First-principles data

| Crystal | Symmetry | Case | Functional | Remark | Result |
|---|---|---|---|---|---|
| monoclinic BaCuSnF₆ | C2, no. 5 | - | DFT-r2SCAN | - | strong-absorption onset (α = 10 μm⁻¹) 4.136 eV; R(589 nm) 5.938 %; RI at 589 nm 1.644; Im(ñ) at 589 nm 0.004; RI at 193 nm 1.211; Im(ñ) at 193 nm 0.478 |
| monoclinic AuSnSb | C2, no. 5 | - | DFT-r2SCAN | - | calculated band gap 0.0 eV |
| tetragonal Ir₄Rh₅Ni | P4/mmm, no. 123 | -1.5% uniaxial strain along [001], other dimensions held | MACE-MPA-0 (machine-learned potential) | - | E(ε) − E(0) 4.865 meV/atom; uniaxial stress (tension positive) -7.652 GPa |
| tetragonal PtPdPb₄ | P4/mmm, no. 123 | - | DFT-r2SCAN | - | cell volume per atom 26 A^3/atom |
| tetragonal In₂Al₃As₄Bi | I-4m2, no. 119 | - | DFT-PBEsol | - | cell volume per atom 27 A^3/atom |
| monoclinic IrPTe | P2₁/c, no. 14 | - | DFT-PBEsol | - | lowest q = 0 optical phonon frequency ν_opt (minus sign if imaginary) 99.68 cm^-1 |
| Bi6SeTe8 | P3m1 | - | DFT-HSE06 | - | calculated band gap 0.7 eV |
| InSnBi | Pnma | - | TM | doubtful: it includes the strain energy of another functional's geometry | formation energy per atom 0.0 eV atom⁻¹ |
| tetragonal ZrNb₂Mn | P4/mmm, no. 123 | +4.5% uniaxial strain along [110], other dimensions held | DFT-r2SCAN | - | density of states N(E) averaged over approximately E_F ± 0.2 eV 0.931 states/eV per atom; mean carrier speed at the Fermi energy 3.705 10⁵ m/s; E(ε) − E(0) 20.12 meV/atom; uniaxial stress (tension positive) 8.181 GPa |
| triclinic Na₂Ba₂UO₂S₄ | P-1, no. 2 | +4.5% biaxial strain in the (001) plane | DFT-PBEsol | without LO-TO splitting | highest optical phonon frequency at Γ 653 cm^-1 |
| cubic PtRh₃Al₄ | Im-3m, no. 229 | - | DFT-PBEsol | - | lowest q = 0 optical phonon frequency ν_opt (minus sign if imaginary) 104.8 cm^-1 |
| triclinic H₃CdSBr₃ | P1, no. 1 | - | B1WC | - | calculated direct gap E_g,dir 3.478 eV |
| Y2Ni3RhB4C2 | C222 | - | MACE-MPA-0 (machine-learned potential) | - | G_VRH 70.90 GPa; Young's modulus (Voigt–Reuss–Hill average) 187.0 GPa; isotropic Poisson ratio (VRH) 0.319; longitudinal sound velocity v_l (polycrystalline) 6.441 km s⁻¹; isotropic aggregate V_S 3.323 km s⁻¹; θ_D from the mean sound velocity 493.7 K |
| cubic LaHf | Pm-3m, no. 221 | - | DFT-HSE06 | - | calculated band gap 0.0 eV |
| rhombohedral FeCoF₆ | R-3, no. 148 | - | DFT-HSE06 | doubtful: it includes the strain energy of another functional's geometry | formation energy per atom -2.5 eV atom⁻¹ |
| tetragonal CaPdAgSi₂ | I-4m2, no. 119 | - | LAK | - | cell volume per atom 19 A^3/atom |
| orthorhombic ordered HgGa₁.₅Al₀.₅In | Immm, no. 71 | - | LAK | doubtful: it includes the strain energy of another functional's geometry | formation energy per atom 0.2 eV atom⁻¹ |
| PbP | R-3m | - | r2SCAN+rVV10 | - | cell volume per atom 29 A^3/atom |
| cubic Pd₇Cu | Fm-3m, no. 225 | - | BEEF-vdW | - | B_0 142 GPa |
| monoclinic C₂H₆Cd | P2₁/c, no. 14 | +4.5% shear strain between [010] and [100] | rVV10 | - | electron effective mass 0.89 m_0 |
| orthorhombic ordered Cd₀.₇₅Hg₀.₂₅S | Amm2, no. 38 | +1.5% biaxial strain in the (010) plane, other dimensions held | mBJ | - | strong-absorption onset (α = 10 μm⁻¹) 3.024 eV; R(589 nm) 17.86 %; RI at 589 nm 2.461; Im(ñ) at 589 nm 0.077; RI at 193 nm 2.032; Im(ñ) at 193 nm 1.093 |
| hexagonal Cu₇Ag | P-6m2, no. 187 | +0.75% biaxial strain in the (10-10) plane | GFN1-xTB (tight binding) | - | E(ε) − E(0) 0.417 meV/atom; half-trace of the in-plane stress tensor (compression negative) 0.680 GPa |
| Pd5Mg | C2/m | - | DFT-HSE06 | - | calculated band gap 0.0 eV |
| Al2PAs | R3m | -2.4% biaxial strain in the (10-10) plane | DFT-HSE06 | - | length of lattice vector a 6.731 Å; b 3.965 Å; c-axis lattice parameter 6.655 Å; calculated density 3.170 g/cm3; nearest-neighbor distance averaged over all atoms 2.361 Å; shortest Al–X distance (X in the first shell) 2.335 Å |